Calculated properties

Within LDA, Zn substituting for Al (10-fold site) in FeAl3Si2 [Pbcn] (1 in 12) is found to have an energy of substitution of 0.33 eV.
Sc_{Ta} (site 1 of 4) in MoNb2Ta5C8 [C2/m, no. 12] (site fraction 1/10) was studied in r2SCAN (remark: doubtful), where its energy of substitution equals -1.09 eV.
Cu_{Zn} (3-fold site) in Zn5Y2Si [P21/m, no. 11] (site fraction 1/20) was studied in HSE06, where its energy of substitution equals 0.19 eV.
Within vdW-DF2, Nb_{Hf} in InHf2N [P63/mmc, no. 194] (site fraction 1/16) (remark: doubtful: it includes the strain energy of another functional's geometry) is found to have an energy of substitution of 0.82 eV.
Te_{Bi} (site 2 of 2) in BaBiO3 (barium bismuth oxide) [P-1, no. 2] (site fraction 1/6) was studied in PBEsol, where its energy of substitution equals -1.06 eV.
B_{Ge} (site 1 of 6) in SnGe11 [P-4m2, no. 115] (site fraction 1/44) was studied in optB88-vdW (remark: doubtful: it includes the strain energy of another functional's geometry), where its energy of substitution equals 1.02 eV.
Pb_{Al} in Al2YLa [Fm-3m, no. 225] (site fraction 1/16) was studied in LDA (remark: doubtful: it includes the strain energy of another functional's geometry), where its energy of substitution equals -0.20 eV.
Within r2SCAN+D3(BJ), O_{C} (site 2 of 3) in W4Ti4C5 [R3m, no. 160] (site fraction 1/10) is found to have an energy of substitution of -2.03 eV.
Ta_{Sc} in CrB-type scandium monosilicide (site fraction 1/14) was studied in MS-PBEl (remark: doubtful: it includes the strain energy of another functional's geometry), where its energy of substitution equals 1.12 eV.
Within r2SCAN, Ag substituting for Pt in LaPtPdGa2 [Cmme] (1 in 6) is found to have an energy of substitution of 1.91 eV.
Within PBEsol, Ga_{Al} (6-fold site) in Ca2Al2O5 (C2A) [Ima2, no. 46] (site fraction 1/8) is found to have an energy of substitution of 3.03 eV.
Within optB88-vdW, Au_{Cu} in Cu4Ni4Sr3 [I-42m, no. 121] (site fraction 1/12) (remark: doubtful: it includes the strain energy of another functional's geometry) is found to have an energy of substitution of -0.92 eV.
Within r2SCAN, Sb substituting for N in wurtzite InN [P63mc] (1 in 18) is found to have an energy of substitution of 2.75 eV.
Sc_{Hf} in CuNi2Hf [I4/mmm, no. 139] (site fraction 1/8) was studied in PET-MAD-S 1.6 (machine-learned potential), where its energy of substitution equals 0.19 eV.
Within rev-vdW-DF2, Sb_{Se} in PtHfS2Se2 [P-3m1, no. 164] (site fraction 1/8) is found to have an energy of substitution of 0.86 eV.
Zr_{Mn} in D019 GaMn3 (site fraction 1/18) was studied in r2SCAN (remark: not the ground state), where its energy of substitution equals 1.14 eV.